DFT results

We ran PBEsol on spinel Ni$_{2}$GeO$_{4}$ ((001) biaxial strain, ε = +2%) and found that its lowest optical phonon at the zone centre (negative if imaginary) is 147.4 cm⁻¹. When hexagonal BaZnGa (P$\bar{6}$m2) is calculated with HISS, the volume is 30 Å³ per atom. When tetragonal EuFeCoP$_{2}$ (I$\bar{4}$m2) is calculated with PBEsol, the lattice constant a is 3.699 Å, the lattice constant c is 10.66 Å, the density is 7.488 g/cm³ and the mean distance to the nearest neighbour is 2.348 Å. When cubic Ta$_{3}$Te (Pm$\bar{3}$n) is calculated with LDA, the density of states within about 0.2 eV of the Fermi level is 0.528 states/eV per atom. When orthorhombic Ta$_{3}$W$_{4}$Mo (Pmm2) is calculated with OFR2, the density of states within about 0.2 eV of the Fermi level is 0.805 states/eV per atom. When cubic Nb$_{3}$W$_{5}$ (Im$\bar{3}$m) (same cell size and shape as V$_{3}$W$_{5}$) is calculated with HSE06, the density of states within about 0.2 eV of the Fermi level is 0.343 states/eV per atom. We ran optB88-vdW on tetragonal ScRuCo$_{2}$C (P4/mmm) ((001) biaxial strain, ε = +1%) and found that its volume is 12 Å³ per atom. When tetragonal TiRh$_{4}$ (I4/mmm) (same cell size and shape as CrRh$_{4}$) is calculated with MS-B86bl, the density of states within about 0.2 eV of the Fermi level is 1.056 states/eV per atom. We ran r2SCAN+SOC on monoclinic CdZn$_{3}$Se$_{3}$Te (Cm) and found that its hole mass (harmonic mean over directions) is 0.266 m_e. When Ra3SrO4 (Cmmm) is calculated with r2SCAN+D4, the volume is 22 Å³ per atom. When monoclinic SnGe$_{5}$P$_{6}$ (Cm) (P = 3 GPa) is calculated with r2SCAN+D3(BJ), the density of states within about 0.4 eV of the Fermi level is 0.073 states/eV per atom. When rhombohedral Mg$_{3}$AlGaSe$_{6}$ (R3m) (uniaxial [1$\bar{1}$00] strain of +1.5%) is calculated with r2SCAN+D3(BJ), the energy relative to the unstrained cell is 0.880 meV/atom and the uniaxial stress, positive in tension is 0.778 GPa.